Calculations on TiSiGe (Fdd2) with TPSS (remark: doubtful: it includes the strain energy of another functional's geometry) yield an E$_{mix}$ (ref. TiSi$_2$ and TiGe$_2$, both Fddd) of 29.55 meV atom⁻¹.